Simulation summary

compound, system, method, remark, highest occupied orbital energy of the initial slab on the absolute vacuum scale [eV], pre-reaction lowest unoccupied energy level of the slab with respect to vacuum [eV], "E_HOMO − E_vac of the slab (after the step, any gaseous product desorbed) [eV]", "vacuum-aligned lowest unoccupied level of the product slab, free of gaseous products [eV]"
(2×1) Si0.5Ge0.5(100) with one hydrogen atom chemisorbed on each atom of the surface dimers, "etch step (*Ge)(*Si)(*SiH)GeH + F2(g) → (*Si)(*SiH)GeHF + *GeF (F2 breaking the Ge-Ge back bond), at the Ge that starts bonded to H at 1.54, Si at 2.40, Si at 2.46 and Ge at 2.44 Å, whose 2.44 Å bond breaks, 1.22 nm² cell", r²SCAN+rVV10, "its k-points omit Γ, so the gap may be too wide; one random arrangement of the alloy", -5.06, -3.38, -5.33, -3.52